Task: estimate the r2SCAN+rVV10 result for the reaction MoOCl3* + H2 → MoHOCl2* + HCl on amorphous TiO2 with 4.1 OH per nm², carrying the product of O-H* + MoOCl4 → O-MoOCl3* + HCl (1.46 nm² cell) (remark: not checked against measurements; one patch of a glass that a learned potential made).
Answer: reaction energy (from the separated reactants to the adsorbed products) 0.64 eV, reaction energy (from the separated reactants to the separated products) 1.02 eV and desorption energy of the gaseous product 0.38 eV

Task: estimate the RPBE//r2SCAN+rVV10 result for the reaction Ru(chd)(CO)2* + H2 → RuH(chd)(CO)2* + H* (with that H on an atom that held the fragment) on TiN(111), with a full layer of O in the places of the next N, and H on one O in three, carrying the product of Ru(chd)(CO)3 → Ru(chd)(CO)2* + CO (0.93 nm² cell) (remark: not checked against measurements; other bonds change too).
Answer: reaction energy (from the separated reactants to the adsorbed products) 0.19 eV

Q: What does rev-vdW-DF2//r2SCAN+rVV10 give for the reaction C2H5S2* → C2H5S* + S* at a full inhibitor layer of 1,2-ethanedithiol (bound by ethanedithiol → C2H5S2* + ½ H2; 6.1 per nm²) on bare Cu(111) (1.48 nm² cell) (remark: r2SCAN+rVV10 missed its lab check on layers' densities and losses; the products may lie far above their lowest places)?
A: The reaction energy (to the adsorbed products) is 0.68 eV.

Task: estimate the rev-vdW-DF2//r2SCAN+rVV10 result for the reaction MoCl5 → MoCl5* (between the inhibitors) at a full inhibitor layer of (dimethylamino)trimethylsilane (bound by SiMe3(NMe2) → SiC5H14N* + ½ H2; 1.9 per nm²) on clean Ir(111) (cell footprint 1.59 nm²) (remark: not checked against measurements; the inhibitors move aside, over an unknown barrier).
Answer: reaction energy (from the separated reactants to the adsorbed products) -2.50 eV

Q: What does ωB97M-V//r2SCAN+rVV10 give for the reaction Mo(CO)6 → MoC6O6(NH2)* (in which the surface's Si-N bond parts, with what it took from the surface in brackets) on NH2/H-terminated Si(100)-(2×1) (one of each per dimer, all NH2 on the same side of the dimer row) (cell footprint 1.18 nm²) (remark: not checked against measurements)?
A: The reaction energy (from the separated reactants to the adsorbed products, with the surface annealed) is -0.02 eV.

Task: estimate the HSE06-D3(BJ)//r2SCAN+rVV10 result for the reaction O-[C3H9Si]* + Ru(EtCp)2 → O-Ru(EtCp)* + [C3H9Si]EtCp (Ru(EtCp)2 = bis(ethylcyclopentadienyl)ruthenium) at a full inhibitor layer of (dimethylamino)trimethylsilane (bound by SiMe3(NMe2) + H* → SiC3H9* + C2H7N; 2.5 per nm²), less one molecule per cell, on a-Si2N2O surface with 1.7 NH2 nm⁻², 3.4 OH nm⁻² and 3.4 NH nm⁻² (cell footprint 1.18 nm²) (remark: not checked against measurements; its edge-sharing tetrahedra may be unusually reactive; one patch of a glass that a learned potential made; the slab has a lower form).
Answer: reaction energy (from the separated reactants to the adsorbed products) 3.28 eV and reaction energy (from the separated reactants to the separated products) 3.60 eV

Q: What does rev-vdW-DF2//r2SCAN+rVV10 give for the reaction Hf(NMe2)4 → C8H23HfN4* + H* (by C-H scission; Hf(NMe2)4 = tetrakis(dimethylamido)hafnium) at a full inhibitor layer of imidazole (bound by imidazole → C3H3N2* + ½ H2; 6.1 per nm²), less one molecule per cell, on clean W(110) (cell footprint 1.48 nm²) (remark: not checked against measurements; a product has no bond to the surface, and might desorb; the inhibitors move aside, over an unknown barrier)?
A: The reaction energy (from the separated reactants to the adsorbed products) is -0.12 eV.

Q: What does optB88-vdW//r2SCAN+rVV10 give for the reaction C4H7O* + H2O → butanal + OH* at a full inhibitor layer of butanal (bound by butanal → C4H7O* + H*; 3.8 per nm²) on bare C54 TiSi2(001) surface (cell footprint 1.57 nm²) (remark: r2SCAN+rVV10 missed its lab check on layers' densities and losses; the slab has a lower form)?
A: The reaction energy (from the separated reactants to the adsorbed products) is -1.14 eV, the reaction energy (from the separated reactants to the separated products) is 0.32 eV and the desorption energy of the gaseous product is 1.46 eV.

Q: What does r2SCAN+rVV10 give for the reaction O-H* + Mn(EtCp)2 → O-Mn(EtCp)* + EtCpH (Mn(EtCp)2 = bis(ethylcyclopentadienyl)manganese) on amorphous SiO2 with a methylated surface, used as a model of SiOCH, having 2.8 Si-CH3 and 1.4 OH per square nanometer (cell footprint 1.45 nm²) (remark: not checked against measurements; one patch of a glass that a learned potential made; the gas's spin state is unsure; the slab may have a lower form)?
A: The reaction energy (from the separated reactants to the adsorbed products) is -1.29 eV, the reaction energy (from the separated reactants to the separated products) is -0.40 eV and the reaction energy (from the separated reactants to the separated products, with the surface annealed) is -0.57 eV.

Q: What does r2SCAN+rVV10 give for the reaction C4H9S* → C4H8 + SH* at a full inhibitor layer of butanethiol (bound by BuSH + OH* → C4H9S* + H2O; 5.7 per nm²) on wurtzite-structure (B4) CoO(0001) with 5.7 bridging OH per nm², standing in for the native oxide of cobalt (cell footprint 1.40 nm²) (remark: this method missed its lab check on layers' densities and losses; a structure isn't fully relaxed)?
A: The reaction energy (to the adsorbed products) is 0.96 eV, the reaction energy (to the separated products) is 1.23 eV and the desorption energy of the gaseous product is 0.27 eV.

Q: What does rev-vdW-DF2//r2SCAN+rVV10 give for the reaction O-H* + GeCl4 → O-GeCl3* + HCl on amorphous HfO2 with 6.7×10¹⁴ OH/cm² (cell footprint 1.19 nm²) (remark: not checked against measurements; one patch of a glass that a learned potential made)?
A: The reaction energy (from the separated reactants to the adsorbed products) is -0.61 eV, the reaction energy (from the separated reactants to the separated products) is -0.30 eV and the desorption energy of the gaseous product is 0.31 eV.

Task: estimate the HSE06-D3(BJ)//r2SCAN+rVV10 result for the reaction C3H9OSi* + H* → C3H10OSi at a full inhibitor layer of (dimethylamino)trimethylsilane (bound by SiMe3(NMe2) + H* → SiC3H9* + C2H7N; 2.8 per nm²) on hydroxyl-covered wurtzite ZnO(0001) (bridging OH coverage 5.6 nm⁻²) (cell footprint 1.44 nm²) (remark: r2SCAN+rVV10 missed its lab check on layers' densities and losses; the polar slab has an unscreened field).
Answer: reaction energy (to the adsorbed products) 1.17 eV, reaction energy (to the separated products) 2.84 eV and desorption energy of the gaseous product 1.67 eV

Task: estimate the rev-vdW-DF2//r2SCAN+rVV10 result for the reaction SiMe2Cl2 → SiMe2Cl* + Cl* (with one of the surface's OH pulled off it and onto the Si in the product's settled form, so that the unit has no bond to the surface; SiMe2Cl2 = dichlorodimethylsilane) on amorphous Al2O3 with 7.2×10¹⁴ OH/cm² (cell footprint 1.11 nm²) (remark: not checked against measurements; a product has no bond to the surface, and might desorb; one patch of a glass that a learned potential made; the slab has a lower form).
Answer: reaction energy (from the separated reactants to the adsorbed products, with the surface annealed) -1.21 eV

Q: What does ωB97M-V//r2SCAN+rVV10 give for the reaction Ru(CO)3(tmm·H)* + H2 → RuH(CO)3* + tmm·H2 on amorphous WO3 with 4.1 OH per nm² (a model of tungsten's native oxide), carrying the product of O-H* + Ru(tmm)(CO)3 → O-Ru(CO)3(tmm·H)* (1.46 nm² cell) (remark: not checked against measurements; one patch of a glass that a learned potential made)?
A: The reaction energy (from the separated reactants to the adsorbed products) is -0.77 eV, the reaction energy (from the separated reactants to the separated products) is -0.20 eV and the desorption energy of the gaseous product is 0.57 eV.

Task: estimate the HSE06-D3(BJ)//r2SCAN+rVV10 result for the reaction O-[C4H12NSi]* + HfCl4 → O-HfCl3* + [C4H12NSi]Cl at a full inhibitor layer of bis(dimethylamino)dimethylsilane (bound by SiMe2(NMe2)2 + H* → SiC4H12N* + C2H7N; 2.0 per nm²) on amorphous MoO3 with 4.1 × 10¹⁴ OH/cm² (model of Mo native oxide) (cell footprint 1.46 nm²) (remark: not checked against measurements; one patch of a glass that a learned potential made).
Answer: reaction energy (from the separated reactants to the adsorbed products) -0.58 eV and reaction energy (from the separated reactants to the separated products) 0.45 eV

Q: What does rev-vdW-DF2//r2SCAN+rVV10 give for the reaction Si-H* + Ru(tmm)(CO)3 → Si-Ru(CO)3(tmm·H)* (Ru(tmm)(CO)3 = tricarbonyl(trimethylenemethane)ruthenium) on fully H-covered 4H-SiC(0001) with one adatom on each top Si site (cell footprint 0.98 nm²) (remark: not checked against measurements; on the hexagonally stacked one of this polytype's two terraces)?
A: The reaction energy (from the separated reactants to the adsorbed products) is 0.07 eV.